Calculated properties

| Crystal | Symmetry | Functional | C_abs/V of a small sphere in water (400–700 nm) [μm²/μm³] | C_abs/V of a small sphere in water (700–1350 nm) [μm²/μm³] |
|---|---|---|---|---|
| CaMgPd2In4 intermetallic | Amm2, orthorhombic | r2SCAN | 17 | 4.5 |
| MgNbB4 | Immm | r2SCAN | 18 | 6.0 |
| TaMnAl2 intermetallic | P4mm, tetragonal | r2SCAN | 6.1 | 2.1 |
| strontium yttrium boride (Sr3YB24) | Pmmm, orthorhombic | r2SCAN | 3.6 | 12 |
| Pd5AuSn3 intermetallic | P63/mcm, hexagonal | r2SCAN | 22 | 5.6 |
| BaPd3Ga2 | P6/mmm | r2SCAN | 22 | 5.0 |
| IrGa2 | Cmcm | r2SCAN | 10 | 5.2 |
| VAgAl intermetallic | P4/nmm, tetragonal | r2SCAN | 12 | 5.1 |
| BaAl2Sb2 | R-3m | r2SCAN+rVV10 | 7.4 | 1.2 |
| Sr2Pt intermetallic | P-62m, hexagonal | r2SCAN | 32 | 6.3 |
| IrZnIn intermetallic | Pmmm, orthorhombic | r2SCAN | 32 | 8.2 |
| InGaTe | P3m1 | r2SCAN+rVV10 | 9.8 | 3.2 |
| Zr3Cu3C | Fd-3m | r2SCAN | 18 | 5.2 |
| nickel bismuth selenide (Ni3Bi2Se2) | R-3m, rhombohedral | r2SCAN | 14 | 5.2 |
| Ca5LaPt6 intermetallic | Cmmm, orthorhombic | r2SCAN | 25 | 4.1 |
| HfAgGa2 intermetallic | P4/mmm, tetragonal | r2SCAN | 13 | 5.9 |
| BaNiSn | Pnma | r2SCAN | 24 | 9.1 |
| LaPdPtIn intermetallic | R3m, rhombohedral | r2SCAN | 21 | 6.3 |
| iron niobium nitride (FeNbN) | P4/nmm, tetragonal | r2SCAN | 13 | 6.1 |
| Nb3NiAl3Ge2 | P-62m | r2SCAN | 13 | 3.2 |
| BaSr6Mg6 | Immm | r2SCAN | 48 | 5.7 |
| Sc4NCl6 | Pbam, orthorhombic | r2SCAN | 24 | 12 |
| Ag5SF4 | I4/m, tetragonal | r2SCAN | 8.2 | 15 |
| La3Mg3Pd2Pt | P-62m | r2SCAN | 25 | 5.4 |